Within r2SCAN+rVV10, a slab model of the orthorhombic Pca21 ZrO$_{2}$ (011) surface (free-standing, 8 cation layers) (polar axis c, with 5 H2O taken up on each face per 38 Å² cell) (remark: not checked against measurements; includes the effect of the field from its faces' net charge) is found to have an excess stress per surface in the direction of the 5.27 Å cell edge (positive values tensile) of -1.05 N/m, an excess stress per surface transverse to the 5.27 Å cell edge (positive values tensile) of -2.56 N/m and a per-face excess shear stress magnitude along the 5.27 Å cell vector of 0.02 N/m.